{"formula": "CsCl-type LuZn", "xc": "DFT (r2SCAN)", "density of states within about 0.2 eV of the Fermi level [states/eV per atom]": 0.638, "mean Fermi velocity [10⁵ m/s]": 5.368}
{"formula": "ordered Sc2P0.5As0.5Bi", "sg": "P2/m", "case": "+1.8% shear deformation between [010] and [001]", "xc": "DFT (PBEsol)", "density of states within about 0.2 eV of the Fermi level [states/eV per atom]": 0.386, "energy relative to the unstrained cell [meV/atom]": 0.952, "shear stress [GPa]": 0.770}
{"formula": "CuGaSn", "sg": "F-43m", "case": "keeping the NiGaSn lattice", "xc": "DFT (LDA)", "density of states within about 0.2 eV of the Fermi level [states/eV per atom]": 0.306, "mean Fermi velocity [10⁵ m/s]": 11.59}
{"formula": "Au2SnCuIn2", "sg": "P-4m2", "xc": "r²SCAN-L", "density of states within about 0.2 eV of the Fermi level [states/eV per atom]": 0.383}
{"formula": "TiPd2Cd", "sg": "P4/mmm", "case": "keeping the TiPd2In lattice", "xc": "vdW-DF-cx", "density of states within about 0.2 eV of the Fermi level [states/eV per atom]": 0.925, "mean Fermi velocity [10⁵ m/s]": 2.900}
{"formula": "YNiZn4", "sg": "P-6m2", "xc": "AM05", "density of states within about 0.2 eV of the Fermi level [states/eV per atom]": 0.564}
{"formula": "SrRu2Ge2", "sg": "I4/mmm", "xc": "hybrid DFT (HSE06)", "density of states within about 0.2 eV of the Fermi level [states/eV per atom]": 0.149}
{"formula": "VZn3Ga3", "sg": "R-3m", "xc": "DFT (r2SCAN)", "density of states within about 0.2 eV of the Fermi level [states/eV per atom]": 0.249}
{"formula": "SnCd4Se4Te", "sg": "R3m", "xc": "hybrid DFT (HSE06)", "density of states within about 0.2 eV of the Fermi level [states/eV per atom]": 0.112}
{"formula": "Au3Al", "sg": "R-3m", "xc": "DFT (LDA)", "density of states within about 0.2 eV of the Fermi level [states/eV per atom]": 0.282}
{"formula": "Pd3CuSn2", "sg": "P4/mmm", "xc": "hybrid DFT (HSE06)", "density of states within about 0.2 eV of the Fermi level [states/eV per atom]": 0.353}
{"formula": "AgTaPt2", "sg": "Pmm2", "xc": "MS2", "density of states within about 0.2 eV of the Fermi level [states/eV per atom]": 0.581, "mean Fermi velocity [10⁵ m/s]": 5.167}
{"formula": "ordered Hf0.5Zr0.5C", "sg": "P4/mmm", "xc": "DFT (PBEsol)", "density of states within about 0.2 eV of the Fermi level [states/eV per atom]": 0.142, "shear modulus (Hill average) [GPa]": 180.2, "Young's modulus (Hill average) [GPa]": 434.3, "elastic constant C11 [GPa]": 477.5, "elastic constant C12 [GPa]": 150.9, "elastic constant C13 [GPa]": 107.2}
{"formula": "Li4IrCu", "sg": "I422", "xc": "DFT (r2SCAN)", "density of states within about 0.2 eV of the Fermi level [states/eV per atom]": 0.268, "Drude plasma energy (mean over directions) [eV]": 3.848, "Drude plasma energy (in the basal plane) [eV]": 2.946, "Drude plasma energy (along c) [eV]": 5.202, "resistivity times mean free path, ρλ (mean over directions) [10⁻¹⁶ Ω m²]": 22.82, "resistivity times mean free path, ρλ (in the basal plane) [10⁻¹⁶ Ω m²]": 31.86}
{"formula": "Pt2Pd2Zn", "sg": "Immm", "xc": "rev-vdW-DF2", "density of states within about 0.2 eV of the Fermi level [states/eV per atom]": 1.050}
{"formula": "Lu2AuZn", "sg": "Pm", "xc": "WC", "density of states within about 0.2 eV of the Fermi level [states/eV per atom]": 0.658, "mean Fermi velocity [10⁵ m/s]": 3.342}
{"formula": "Nb3MoRu2", "sg": "P4/mmm", "xc": "SCAN", "remark": "doubtful", "density of states within about 0.2 eV of the Fermi level [states/eV per atom]": 0.728}
{"formula": "Y2O", "sg": "P63mc", "xc": "hybrid DFT (HSE06)", "density of states within about 0.2 eV of the Fermi level [states/eV per atom]": 0.682}
{"formula": "AuCuGaAl", "sg": "Cmme", "case": "keeping the IrCuGaAl lattice", "xc": "DFT (r2SCAN)", "density of states within about 0.2 eV of the Fermi level [states/eV per atom]": 0.349}
{"formula": "CoNi3Al2", "sg": "P2/m", "xc": "hybrid DFT (HSE06)", "density of states within about 0.2 eV of the Fermi level [states/eV per atom]": 0.269, "spin polarisation near the Fermi level [%]": -1.39, "largest spin moment on one atom [μB]": 2.223}
{"formula": "ordered Zr0.5Ti0.5Te2", "sg": "P2/m", "xc": "DFT (LDA)", "remark": "doubtful", "density of states within about 0.2 eV of the Fermi level [states/eV per atom]": 0.377}
{"formula": "TiPtNiZn", "sg": "I-4m2", "case": "uniaxially strained by -2.25% along [100]", "xc": "WC", "remark": "doubtful: the average over energy may be far from the value at the Fermi level itself, and can even change the other way", "density of states within about 0.2 eV of the Fermi level [states/eV per atom]": 0.634}
{"formula": "WCu4", "sg": "I4/mmm", "xc": "DFT (LDA)", "remark": "doubtful", "density of states within about 0.2 eV of the Fermi level [states/eV per atom]": 0.449}
{"formula": "TaW3", "sg": "P4/nmm", "xc": "LDA+SOC", "density of states within about 0.2 eV of the Fermi level [states/eV per atom]": 0.322}